4H-carborundum, Ti_C, 4H polytype, hexagonal (h) C site, charge +2, Ti relaxed off the site, like an interstitial beside a vacancy, no free-carrier scattering, 1e20 defects/cm³, averaged over directions by PBEsol (partly with r2SCAN force constants) + T-matrix and Boltzmann transport (remark: the same calculation in r2SCAN missed its lab check on dopants that give free carriers; the defect's scattering is probably a little low; from a small supercell, whose images affect the defect strongly) → thermal conductivity (lattice part, 200 K) 241 W/mK, thermal conductivity (lattice part, 400 K) 106 W/mK, thermal conductivity (lattice part, 600 K) 74.2 W/mK